DFT results

BiS2 (space group C2/m), (001) surface, 13.2 Å film
functional: DFT-PBE
electron affinity: 3.87 eV

Ta2NbN3 (space group No. 190)
functional: DFT-PBE
density of states within about 0.4 eV of the Fermi energy: 0.112 states/eV per atom

GeSb2Se4, ultrathin sheet
functional: PBE0@PBE
remark: doubtful: the step to a band edge, which was taken from another method's bands, may not hold here
computed largest eigenvalue gap in the neighborhood of the Fermi level: 0.951 eV
computed gap between the highest occupied and lowest unoccupied levels: 0.951 eV

BaPbS2 (space group No. 166)
functional: DFT-PBEsol
Hill shear modulus: 27.13 GPa
Young's modulus (Voigt–Reuss–Hill average): 69.49 GPa
elastic modulus C11: 85.89 GPa
elastic modulus C12: 28.76 GPa
elastic modulus C13: 42.22 GPa

Nb6AsP5 (space group No. 5), Ti(Nb) defect (site 4 of 4), 1 in 30
functional: DFT-PBE
substitution energy: -0.19 eV

Hf4Nb2CN5 (space group No. 164), O(N) defect (site 3 of 3), 20% O
functional: PBE+SOC
density of states within about 0.4 eV of the Fermi energy: 0.290 states/eV per atom

CaC2-type strontium carbide, Y(Sr) defect, 1 in 8
functional: r2SCAN+rVV10
substitution energy: -0.27 eV

Sc2AlInN4 (space group No. 25), Vac(In)⁰ defect, under -1.6% of biaxial strain in the (001) plane (on the ordered crystal's own axes), 32-atom cell, from the pure elements
functional: PET-OMat-S (machine-learned potential)
energy of formation: 3.70 eV